Within r2SCAN+rVV10, the reaction BuNH2 → C4H10N* + H* (by C-H scission; BuNH2 = butylamine) on bare Cu(111) (0.88 nm² cell) is found to have a q_B(reacting Cu, TS) from Bader charge analysis of 0.06 e, a q_B(reacting C, TS) from Bader charge analysis of 0.60 e and a q_B(reacting H, TS) from Bader charge analysis of -0.30 e. Within LDA, an anatase TiO₂ supercell of 12 formula units with 2 Ti replaced by Lu and 1 O vacancy (energetically preferred among sampled configurations, mechanically free, P1 structure, axes a ≤ b of the anatase parent cell) (remark: not checked against measurements) is found to have an a of 3.753 Å, a b of 3.813 Å, a c lattice parameter of 9.850 Å, a cell volume divided by the number of formula units of 35.24 Å3 and a largest departure of a unit-cell angle from 90° of 0.3 deg. a free-standing rock-salt (Fm-3m) MgO(100) slab with 7 cation layers (3×3 cell, bare, doped with 1 Ca for Mg per 79 Å² cell, dopants in the middle layers) was studied in one-shot HSE06 on r2SCAN+rVV10 orbitals and geometries (remark: not checked against measurements; the k-mesh can miss a band edge), where its mean IE of the two faces equals 6.26 eV, its depth of the conduction band minimum below the vacuum level, averaged over both faces equals 1.16 eV and its computed band gap (counting any surface states) equals 5.10 eV. monoclinic HfO₂, space group P21/c, with Te substituted on 12.5% of the cation sublattice (no applied stress, one SQS realization with cell contents Hf₂₈Te₄O₆₄) was studied in HSE06 (remark: not checked against measurements), where its computed band gap (counting any defect levels) equals 4.30 eV. the reaction Ti(CH3CH(CH2)CH3)(N(CH3)2)2Cl* → Ti(N(CH3)2)2Cl* + CH3CH(CH2)CH3* on Al-terminated γ-TiAl(110) was studied in RPBE//rev-vdW-DF2 (remark: may include the slab's own magnetism; the program warned about an electronic state), where its transition-state energy relative to the adsorbed reactant equals 0.31 eV. Within r2SCAN+rVV10//rev-vdW-DF2, the reaction Rh(cod)Cp(g) + 1/9 (CH3)3CNH2(g) → Rh(s) + 5/6 cod(g) + 7/6 CpH(g) + 5/18 CH3CCH(g) + 1/9 HCN(g) (cod: 1,5-cyclooctadiene) (remark: this method missed its lab check, putting depositions too far uphill) is found to have a ΔE_elec of reaction of 1.50 eV, a Δ_rG at 200 °C, p_i = 1 bar for every gas of 0.23 eV, a Δ_rG at 300 °C, p_i = 1 bar for every gas of -0.01 eV and a Δ_rG at 400 °C, p_i = 1 bar for every gas of -0.25 eV. Within harmonic transition-state theory on RPBE//rev-vdW-DF2, the reaction HCOOH* → CHOH* + O* on Ru(0001) precovered with 1.3 PhEt per nm² (1.59 nm² cell, PhEt: ethylbenzene) (remark: an adsorbed state may be short-lived) is found to have a log10 of the reverse reaction rate per site in s⁻¹ at unit coverages and 300 °C of 4.7. The reaction 1/2 F2(g) → F(surface) on originally adsorbate-free Si(100) with buckled dimer rows in p(2×2) order, with 1.7 F nm⁻² added by adsorption (1.18 nm² surface cell) was studied in r2SCAN+rVV10 (remark: this method missed its lab check on metals), where its mean energy of reaction for building up this coverage from zero equals -4.86 eV. Within r2SCAN ΔSCF, interstitial O in monoclinic ZrO2 (space group P21/c) (charge +2, atom: Zr with 8 O at 2.05 to 2.29 Å, 2.3 Å from the defect) (remark: such values missed their lab check, which had only other elements) is found to have a Zr 3d core-level binding energy shift from the defect-free crystal of 0.64 eV, a Zr 3d initial-state CLS vs. defect-free bulk of 0.64 eV and a final-state contribution to the Zr 3d core-level shift relative to the perfect crystal of 0.00 eV. Within HISS, a Sb_2O≡Ga• centre near the interface of Al₂O₃ on Ga-terminated GaSb(001) (0.2 Å into the GaSb from interface 1, the upper cation-terminated (001) face of GaSb against Al2O3, total charge 0, reaction: Ga• + H2 → Ga-H + H) (remark: one path at one site in one model; the released atom ends up bonded, not free; not checked against measurements) is found to have an IS energy referenced to the separated reactants, neutral dangling bond and gas-phase H₂ of 0.24 eV, a saddle-point energy relative to the neutral dangling bond and H₂ at infinite separation of 1.74 eV and an energy of the separated products relative to the separated reactants of 1.49 eV. a neutral Mn atom interacting with a neutral Ni atom in vacuum (lowest-lying state found, taken as positive with the positive pole at Ni) was studied in scalar-relativistic r2SCAN, where its μ at 1.2 Å separation equals -2.26 D, its μ at 1.3 Å separation equals -0.70 D, its μ at 1.4 Å separation equals -0.82 D, its μ at 1.5 Å separation equals -0.88 D, its μ at 1.6 Å separation equals -0.86 D and its μ at 1.8 Å separation equals -0.86 D. the ligand dissociation step Ir(hfac)(CO)₂(a) → Ir(CO)₂(a) + hfac(a) at the (211) face of Ir (hfac: hexafluoroacetylacetonate) was studied in RPBE//rev-vdW-DF2, where its transition-state energy relative to the adsorbed reactant equals 0.08 eV and its E_TS − E(gas-phase reactant) equals -1.57 eV. Within rev-vdW-DF2, gaseous Nb2Cl6O2, the dimer of NbOCl3 (from the crystal with space group P-421m, 4 formula units per primitive cell) is found to have a total dipole moment μ_tot of 3.43 D and a minimum harmonic wave number of 24 1/cm. A C atom (bonded to H and 2 C; one of 3 alike) of intact adsorbed pyridine on HfO₂ (amorphous, 6.7 surface F per nm²) (adsorbate coverage of 0.84 per nm²) was studied in r2SCAN+rVV10 (remark: one small patch, and a learned potential made the glass; the surface is metastable, as it has a lower form), where its bonded C–H distance equals 1.08 Å, its d_C-C equals 1.39 Å and its vertical position with respect to the top non-H surface atom prior to adsorption equals -0.5 Å. the gas-phase ion-pair formation e⁻ + Hf(NMe2)3 → Hf(NMe2)2⁺ + NMe2⁻ + e⁻ was studied in B2GP-PLYP-D3(BJ)//ωB97X-D3(BJ) (remark: not checked against measurements), where its thermodynamic threshold energy at 0 K equals 9.04 eV. the third intermediate in the aqueous cleavage of the Si-Si bond of Si(OH)3-SiH3 (a cluster model of silicon) by water (2 further explicit waters, in pure water, associative path; at this point: with the bond broken and a new group on the center) was studied in ωB97M-V/SMD//B3LYP-D4 (remark: a structure keeps a stray imaginary mode), where its IAO net charge q(Si) of the central atom equals 1.97 e and its IAO charge on the leaving Si equals -0.23 e. Within rev-vdW-DF2//r2SCAN+rVV10, the reaction MoF6 → MoF5* + F* on Pt(111) (clean surface) (1.07 nm² supercell) (remark: r2SCAN+rVV10 missed its lab check on barriers; a higher saddle may lie on the way; its electronic state is in doubt) is found to have an E_TS relative to the separated reactants of 0.68 eV. Cl_O in a-InGaZnO₄ (cooling rate 270 K/ps) was studied in DD-PBE0 (remark: a learned potential made the glass; not checked against measurements; the sites that gave a value needn't be typical), where its O vacancy filling energy standard deviation across sites (½Cl₂ as the source, initial charge 0, final charge +1, Fermi energy at the CBM) equals 0.54 eV and its O vacancy filling energy standard deviation across sites (½Cl₂ as the source, initial charge +2, final charge +1, Fermi energy at the CBM) equals 1.03 eV. one Rh atom on free-standing monolayer 1H-MoS2 with one Mo vacancy (where it lands, in a periodic sheet of 80 atoms) was studied in HSE06+rVV10 on r2SCAN+rVV10 geometries, where its E_HOMO − E_vac (atom side) equals -5.80 eV and its lowest unoccupied eigenvalue aligned to the electrostatic vacuum potential on the atom's side equals -4.84 eV. Within ωB97X-D3(BJ), gaseous Sn(O)Me2⁻ (doublet, anion of: dimethyloxotin) is found to have a Sn partial atomic charge (Hirshfeld) of 0.15 e, an O partial atomic charge (Hirshfeld) of -0.63 e, a Hirshfeld fragment charge per coordinated methyl group of -0.26 e, a Hirshfeld spin population ρ_spin(Sn) of 0.49, a Hirshfeld spin population ρ_spin(O) of 0.31 and an unpaired spin population on each methyl ligand from Hirshfeld analysis of 0.1. a 6-atom Cu cluster on the bare α-Al₂O₃(0001) surface (adsorbed without reacting with the surface) was studied in PBEsol (remark: the same calculation in r2SCAN+rVV10 missed its lab check; the flat form isn't level), where its energy of the heaped or upright form less the flat-lying form equals 0.45 eV. Within r2SCAN ΔSCF, the O atom (of those within 4 Å) whose 1s level changes most at an O vacancy (charge 0) in amorphous 1:1:2 indium-gallium-zinc oxide (remark: not checked against measurements; a learned potential made the glass; some sites may ionize in a larger cell; some sites aren't minima in HSE06; some sites include a lasting rearrangement of the glass) is found to have an average O 1s chemical shift from the mean oxygen binding energy in the defect-free film (21 sites) of -0.18 eV, an O 1s chemical shift with respect to the average O 1s binding energy in the defect-free film, lowest of 21 sites of -1.13 eV, an O 1s core-level binding energy shift relative to the O average in the defect-free film (maximum over 21 sites) of 0.76 eV, a 1σ width of the O 1s core-level shift (CLS) distribution for 21 sites of 0.46 eV, an O 1s core-level shift (CLS) averaged over the 4 sites with 1 In, 1 Ga and 2 Zn as bonded neighbours, referenced to the mean O binding energy in the defect-free film of -0.10 eV and a ΔBE(O 1s) vs. the defect-free film's O mean, avg. of the 3 sites bonded to 1 In + 3 Zn of -0.15 eV. An O atom (bonded to 2 In, 1 Ga and 1 Zn; 3.32 Å from the defect) at an O vacancy (charge 0; the missing O was bonded to 1 In and 2 Ga; nearest metals Ga at 1.6 Å, Ga at 1.6 Å, In at 2.1 Å, Zn at 3.2 Å and In at 3.2 Å) in amorphous 2:1:1 indium-gallium-zinc oxide was studied in r2SCAN (remark: such values missed their lab check; a learned potential made the glass), where its ¹⁷O quadrupole coupling constant (C_Q) equals -2.56 MHz and its asymmetry parameter η of the electric field gradient tensor equals 0.16. The reaction O-SiH2(NEt2)* → O-SiH2(NHEt)* + CH2=CH2 (alkene elimination; following O-H* + SiH2(NEt2)2 → O-SiH2(NEt2)* + HNEt2; the grafted Si is bonded to one O of the surface) on amorphous SiO₂ with 4.1 OH/nm² (1.45 nm² surface cell) was studied in transition-state theory on ωB97M-V//r2SCAN+rVV10 (remark: not checked against measurements; one patch of a glass that a learned potential made), where its lg(k/s⁻¹) at 100 °C equals -16.0, its lg(k/s⁻¹) at 200 °C equals -9.8, its lg(k/s⁻¹) at 300 °C equals -5.8 and its lg(k/s⁻¹) at 400 °C equals -3.0. Within r2SCAN, cubic indium(III) phosphide (space group F4̄3m, #216) (under [110] uniaxial tensile stress) is found to have a volumetric strain at a tensile strain of 15% of 4.7 %, a volumetric strain at a tensile strain of 17.5% of 5.0 %, a volumetric strain at a tensile strain of 20% of 5.0 %, a volumetric strain at a tensile strain of 22.5% of 4.7 %, a volumetric strain at a tensile strain of 24.1% of 4.1 % and a volumetric strain at a tensile strain of 25% of 3.5 %. Substitutional Co on the Al site (Co(Al)) in cubic Al1 As4 In3 (space group P4̄3m, #215) (chemically ordered alloy, growth conditions giving the lowest formation energy, Δμ(Co) = -0.22 eV, Δμ(Al) = -0.85 eV with respect to elemental Co and Al) was studied in r2SCAN+rVV10 with HSE06 band edges (remark: the defect may not keep this charge in a larger cell; not checked against measurements), where its E_f(q = +1, E_F = E_VBM) equals 2.06 eV. Cl_Si at the CoSi₂(111)/3C-SiC(111) coincidence interface with Si termination on both sides (solute coverage 1 atom per 1.10 nm², 9:13 coincidence cell, 13.9° rotation, SiC strained 1.5% and 1.5%) was studied in r2SCAN (remark: not checked against measurements; an idealized interface, with no sites tried inside the SiC), where its substitutional-solute segregation energy to the CoSi₂ fracture surface from bulk CoSi₂ (negative for favorable segregation) equals -3.65 eV. a neutral F atom interacting with a neutral Ne atom in vacuum (lowest potential curve found, separated-atom asymptote set to zero) was studied in scalar-relativistic MP2 (remark: not checked against measurements), where its potential energy of interaction with the atoms 0.3 Å apart equals 962.0 eV, its potential energy of interaction with the atoms 0.35 Å apart equals 664.6 eV, its potential energy of interaction with the atoms 0.4 Å apart equals 468.1 eV, its potential energy of interaction with the atoms 0.45 Å apart equals 333.4 eV, its potential energy of interaction with the atoms 0.5 Å apart equals 240.2 eV and its potential energy of interaction with the atoms 0.6 Å apart equals 129.8 eV. the reaction 6 Al(N(CH3)2)3(g) + 1/2 [ScCl3]2(g) → Al3Sc(s) + 3 AlCl(g) + 18 CH3NCH2(g) + 9 H2(g) was studied in optB88-vdW//rev-vdW-DF2 (remark: this method missed its lab check, putting depositions too far uphill), where its ΔE_elec of reaction equals 31.31 eV, its Δ_rG at 200 °C, p_i = 1 bar for every gas equals 11.15 eV, its Δ_rG at 300 °C, p_i = 1 bar for every gas equals 7.63 eV and its Δ_rG at 400 °C, p_i = 1 bar for every gas equals 4.11 eV. Within r2SCAN+rVV10//PBE0-D3(BJ), the gas-phase reaction Zn(N(CH3)2)(C2H5) → Zn(C2H5) + N(CH3)2 (remark: not checked against measurements) is found to have an enthalpy change for the reaction at 298 K of 264.2 kJ/mol. Al_Ga with added F near the a-Al₂O₃/a-InGaZnO₄ interface (distance from interface 1 into the amorphous InGaZnO₄: 0.4 Å) was studied in HISS (remark: one site in one model; includes a wider rearrangement of the stack; the same calculation in HSE06 missed its lab check), where its defect level (+2/-1) above E_V of a-InGaZnO₄ equals 2.21 eV and its defect level (+1/-1) above E_V of a-InGaZnO₄ equals 1.86 eV. Within ωB97M-V//ωB97X-D3(BJ), the gas-phase dissociation MgCl(NEt2)⁻ → Mg(NEt2) + Cl⁻ (remark: not checked against measurements) is found to have a ΔE of dissociation at 0 K of 1.87 eV.